AgGeAsO$_{5}$ (space group C2/c, #15), neutral Ag monovacancy (VAg), 32-atom cell, from the pure elements by LDA (remark: doubtful: it includes the strain energy of another functional's geometry) => formation energy 0.62 eV